Simulation summary

HSE06 (partly with r2SCAN force constants) + T-matrix and Boltzmann transport run on 4H-carborundum, B interstitial (B_i), 4H structure, charge state +3, orientationally averaged, electron-phonon scattering not included (remark: the same calculation in r2SCAN missed its lab check on dopants that give free carriers; the defect's scattering is probably a little low; from a small supercell, whose images affect the defect strongly) finished: lattice thermal conductivity at 300 K (1e17 defects/cm³) = 471 W/(m K), lattice thermal conductivity at 300 K (1e18 defects/cm³) = 468 W/(m K), lattice thermal conductivity at 300 K (1e19 defects/cm³) = 440 W/(m K), lattice thermal conductivity at 300 K (1e20 defects/cm³) = 339 W/(m K), lattice thermal conductivity at 300 K (1e21 defects/cm³) = 201 W/(m K)
optB88-vdW//rev-vdW-DF2 run on the reaction C2H5* + O* → C2H4* + OH* on Ni(111) (remark: the same calculation in rev-vdW-DF2 missed its lab check) finished: activation barrier from the separately adsorbed reactants = 1.03 eV
LAK on r2SCAN geometries run on a-In–Ga–Zn–O with cation ratio In:Ga:Zn = 1:2:1, O atom (neighbours Ga at 1.84 Å (which has 4 O), Ga at 1.92 Å (4 O), Zn at 2.03 Å (4 O); 2.14 Å from the defect) at an O vacancy (charge 0; the missing O was bonded to 1 In, 2 Ga and 1 Zn; nearest metals Ga at 1.6 Å, In at 1.7 Å, Ga at 2.1 Å, Zn at 2.5 Å and Zn at 3.6 Å) (remark: such values missed their lab check; a learned potential made the glass) finished: quadrupole coupling C_Q of ¹⁷O = 5.62 MHz, field-gradient asymmetry η = 0.61
RPBE on rescaled r2SCAN geometries run on one additional O atom incorporated in an amorphous Ti35Al15N50 matrix, averaged over supercells, no ZPE correction (remark: not checked against measurements; a most stable site has a host atom moved to another place, and a lower one may have been missed; a learned potential made the glass) finished: solution energy at the most stable site (per atom, from triplet O2 gas) = -4.39 eV
rev-vdW-DF2 run on Cp adsorbed on Si-terminated CoSi2(111) precovered with 2.0 Co(Cp) per nm², A = 1.49 nm² finished: shortest bond from adsorbate C to surface Si = 2.00 Å, longest C-C bond length within the adsorbate = 1.48 Å
r2SCAN + Boltzmann transport with a constant mean free path run on Y2ReC2 (space group #62), r2SCAN-optimized geometry with lattice parameters b < a < c (remark: this method missed its lab check; the mean Hall coefficient's sign depends on the scattering that is assumed; the bands' parts of the mean Hall coefficient nearly cancel, so unequal scattering could change even its sign) finished: ordinary weak-field Hall coefficient at 295 K (negative if electron-like) (field along a) = -3.54 ×10⁻¹⁰ m³/C, ordinary weak-field Hall coefficient at 295 K (negative if electron-like) (field along b) = 12.9 ×10⁻¹⁰ m³/C, ordinary weak-field Hall coefficient at 295 K (negative if electron-like) (field along c) = -5.84 ×10⁻¹⁰ m³/C, ordinary weak-field Hall coefficient at 295 K (negative if electron-like) (averaged over directions) = 1.17 ×10⁻¹⁰ m³/C
HSE06 on r2SCAN+rVV10 geometries run on layered hexagonal AlN alloyed with Gd (8.33% of the cation sublattice), flat layers imposed, fully relaxed Al44Gd4N48 supercell, one special quasi-random structure (remark: this method missed its lab check; 4f levels left out) finished: theoretical band gap (counting any defect levels) = 3.9 eV
ωB97X-D3(BJ) run on entrance-channel complex of the gas-phase CuCl + HI → CuI + HCl protolysis, singlet state finished: Cu-Cl distance (bond that the reaction breaks) = 2.09 Å, Cu-Cl Mayer bond order (bond that the reaction breaks) = 0.97, H-I distance (bond that the reaction breaks) = 1.61 Å, H-I Mayer bond order (bond that the reaction breaks) = 0.96, Cu-I distance (bond that the reaction forms) = 2.46 Å, Cu-I Mayer bond order (bond that the reaction forms) = 0.63
r2SCAN meta-GGA run on polar o-Hf0.5Zr0.5O2 with 6.25% of the cations replaced by Ca and 3.12% of the O sites left vacant as compensation, (001) epitaxial film, +2% biaxial strain, alloy modeled by one Hf15Zr15Ca2O62 SQS (remark: not checked against measurements) finished: mean static permittivity (at fixed strain) = 25.9, static permittivity normal to the film (at fixed strain) = 27.7, mean optical permittivity = 4.72, static permittivity along the long axis a (at fixed strain) = 21.7, static permittivity along b (at fixed strain) = 28.2, static permittivity along the polar axis c (at fixed strain) = 27.7
PBEsol ΔSCF on HSE06 geometries run on SiO2 on Si(110), Si atom (bonded to 4 O at 1.58 to 1.74 Å; 2.3 Å from the defect's centre; 3.3 Å into the amorphous SiO2 from the interface) at interstitial H (charge +1; 4.3 Å into the amorphous SiO2 from the interface) in a stack (remark: atoms' shifts narrowly missed their lab check; one small model of the interface; the frozen core made Si's shifts 12% too large in test molecules) finished: core-level Si 2p binding-energy shift (relative to the same atom without the defect) = 1.44 eV, initial-state part of the Si 2p shift (relative to the same atom without the defect) = 1.48 eV, final-state (screening) part of the Si 2p shift (relative to the same atom without the defect) = -0.04 eV
ωB97M-V//ωB97X-D3(BJ) run on gaseous Zn(acac)2, name: bis(acetylacetonato)zinc finished: change in the cation's energy on relaxing from the neutral's geometry = -0.44 eV
r2SCAN+rVV10 run on MeCHO adsorbed on bare Co(0001), non-dissociative adsorption, θ = 1.19 nm⁻² finished: net Bader charge on the adsorbate = -0.57 e, work function change on adsorption = -0.76 eV, magnitude of the adsorbate's Hirshfeld spin moment = 0.07 μB
r2SCAN-D4/SMD//B3LYP-D4 with no outer waters run on aqueous conversion of [RuO2F(OH)(H2O)] (trigonal bipyramidal, triplet) to [RuOF(OH)3] (trigonal bipyramidal, singlet), atom balance closed with H2O(liq) (remark: not checked against measurements) finished: standard Gibbs energy change at 25 °C = -6.7 kJ/mol
r2SCAN on HSE06 geometries run on alpha-quartz silicon(IV) oxide (space group #154), Fe interstitial (Fe_i), charge +1, spin 3/2, about C2 symmetry, nucleus: Si with 4 O at 1.59 to 1.65 Å, 2.73 Å from the atom with the most spin (remark: the isotropic part lacks core polarization) finished: isotropic ²⁹Si hyperfine coupling a = 2.15 MHz, axial ²⁹Si hyperfine coupling b (A∥ = a + 2b) = -0.73 MHz
r2SCAN+rVV10 run on [AlMe2Cl]2 adsorbed on hydroxylated α-Al2O3(0001), with 15.3 bridging OH per nm², non-dissociative adsorption, θ = 0.73 nm⁻² (remark: not checked against measurements; partly dissociated, with a bond stretched by over 18%) finished: adsorption energy (negative if bound) = -1.60 eV
LAK on r2SCAN geometries run on InGaZnO4 (amorphous, low density, 5.53 g/cm³), O atom (bonded to 3 In; 3.28 Å from the defect) at interstitial H (charge +1; as a hydroxyl; nearest metals Zn at 2.5 Å, Zn at 2.5 Å, In at 2.8 Å, Zn at 3.4 Å and In at 3.5 Å) (remark: such values missed their lab check; a learned potential made the glass) finished: quadrupole coupling C_Q of ¹⁷O = 3.36 MHz
harmonic transition-state theory on optB88-vdW//rev-vdW-DF2 run on TaI5* + AlH2* → TaI4* + AlH2I* on Al3Ta(110) (Al termination) (remark: the same calculation in rev-vdW-DF2 missed its lab check on barriers; a lower minimum lies just before the saddle; further bonds break past the saddle) finished: log10 of the forward rate constant in s⁻¹ (200 °C, per site at unit coverages) = 12.1, log10 of the forward rate constant in s⁻¹ (300 °C, per site at unit coverages) = 12.1, log10 of the forward rate constant in s⁻¹ (400 °C, per site at unit coverages) = 12.2
transition-state theory on CCSD(T)//PBE0-D3(BJ) run on gas-phase reaction TiCl3(NEt2) → TiCl3(NHEt) + C2H4 (remark: not checked against measurements) finished: log10 of the high-pressure rate constant in s⁻¹ (200 °C) = -18.7, log10 of the high-pressure rate constant in s⁻¹ (300 °C) = -13.0, log10 of the high-pressure rate constant in s⁻¹ (400 °C) = -9.0
LAK + Boltzmann transport with a constant relaxation time run on BaNb4O6 (space group P4/mmm), r2SCAN structure (remark: the same calculation in r2SCAN missed its lab check on Hall coefficients for a constant mean free path) finished: ordinary weak-field Hall coefficient at 295 K (negative if electron-like) (field along a) = -3.54 ×10⁻¹⁰ m³/C, ordinary weak-field Hall coefficient at 295 K (negative if electron-like) (field along c) = 0.416 ×10⁻¹⁰ m³/C, ordinary weak-field Hall coefficient at 295 K (negative if electron-like) (averaged over directions) = -2.22 ×10⁻¹⁰ m³/C
ωB97M-V//r2SCAN+rVV10 run on (10-14) facet of NiCl2, reaction Ni* + 2 Cl* + 2 SMe2(g) → Ni vacancy + NiCl2(SMe2)2(g) at a top Ni atom (originally bonded to 5 Cl), cell area 1.44 nm² (remark: not checked against measurements; another spin state is close in energy) finished: overall reaction energy per atom removed = 1.35 eV
LAK on r2SCAN geometries run on amorphous oxide of In and Ga in the atomic ratio 1:1, O atom (bonded to 1 In and 2 Ga; 3.63 Å from the defect) at interstitial H (charge -1; as H on metal; nearest metals In at 1.7 Å, In at 2.0 Å, Ga at 3.2 Å, Ga at 3.5 Å and In at 3.5 Å) (remark: such values missed their lab check; a learned potential made the glass; usually not the lowest form at this charge; includes a lasting rearrangement of the glass) finished: quadrupole coupling C_Q of ¹⁷O = 4.56 MHz
harmonic transition-state theory on r2SCAN+rVV10//rev-vdW-DF2 run on the reaction Al(CH3CH(CH2)CH3)2(Cp)* → Al(CH3CH(CH2)CH3)2* + (Cp)* on Al/Sc-terminated Al3Sc(111) (remark: the same calculation in rev-vdW-DF2 missed its lab check on barriers) finished: log10 of the forward rate constant in s⁻¹ (200 °C) = 12.3, log10 of the forward rate constant in s⁻¹ (300 °C) = 12.5, log10 of the forward rate constant in s⁻¹ (400 °C) = 12.5, log10 of the backward rate constant in s⁻¹ (300 °C, per site at unit coverages) = 1.7, log10 of the reaction probability per collision from the gas (300 °C) = 0.0
PBE0-D3(BJ)//ωB97X-D3(BJ) run on gas-phase ion-pair dissociation e⁻ + RuH2F2 → RuH2F⁺ (rearranged) + F⁻ + e⁻ (remark: not checked against measurements) finished: thermochemical threshold energy at 0 K = 9.87 eV
RPBE run on interstitial O at the (10 -6 -4 1)/(8 -6 -2 -9) asymmetric grain boundary (70°) of hcp Ru, number 41 of 137 candidate sites, most stable first, ranked by a machine-learned force field, solute areal density 0.99 nm⁻² (remark: not checked against measurements; it moved off that site as it relaxed) finished: segregation energy from its most stable site in bulk Ru (negative if bound) = -1.60 eV